Calculated properties

intermetallic Ta2VMo in P4/mmm by r2SCAN -> net moment 0.00 μB/atom
scandium aluminum arsenide (Sc6AlAs2) in P-62m by r2SCAN -> net moment 0.66 μB/atom
potassium plutonium oxide (K2PuO3) in C2/m by r2SCAN -> net moment 0.67 μB/atom
OsOF5 in Pnma by r2SCAN+rVV10 -> net moment 0.14 μB/atom
strontium gallium nitride (Sr6Ga2N) in Fm-3m by r2SCAN -> net moment 0.28 μB/atom
intermetallic Ti2VIr in Ama2 by r2SCAN -> net moment 0.00 μB/atom
N2H8Cu3P4O12F4 in P21/c by r2SCAN+U+rVV10 -> net moment 0.00 μB/atom
strontium manganese ruthenium oxide (Sr3MnRuO7) in I4mm by r2SCAN+U -> net moment 0.00 μB/atom
intermetallic Ti12PdZn3 in P4/mmm by r2SCAN -> net moment 0.10 μB/atom
YCo4B4 in P42/n by r2SCAN -> net moment 0.00 μB/atom
gadolinium chromium boride (GdCrB4) in Pbam by r2SCAN -> net moment 0.00 μB/atom
TiNi7 in Fm-3m by r2SCAN -> net moment 0.40 μB/atom
YMnB4 in Pbam by r2SCAN -> net moment 0.00 μB/atom
SrY2Ga2 in P4/mbm by r2SCAN -> net moment 0.00 μB/atom
NpTl3I2Br6 in C2/m by r2SCAN+U -> net moment 0.00 μB/atom
iron germanide (Fe5Ge3) in Cmcm by r2SCAN -> net moment 0.00 μB/atom; vs expt.: Fe5Ge3 (B8_2, P63/mmc): saturation moment per atom = 1 μB (0 K)
Cu2RhO6Se in C2/c by r2SCAN -> net moment 0.10 μB/atom
GaMnBr2F in P4/mmm by r2SCAN+U -> net moment 0.00 μB/atom
TaFeRh2 in P4/mmm by r2SCAN -> net moment 0.68 μB/atom
barium indium silicide (Ba6InSi2) in Immm by r2SCAN -> net moment 0.00 μB/atom
manganese indium fluoride (MnInF4) in P-1 by r2SCAN+U -> net moment 0.00 μB/atom
vanadium gold tin carbide (V4AuSnC2) in P-6m2 by r2SCAN -> net moment 0.00 μB/atom
EuSi(PO4)2 in C2/m by r2SCAN -> net moment 0.58 μB/atom
intermetallic V7Ru5 in Cmmm by r2SCAN -> net moment 0.17 μB/atom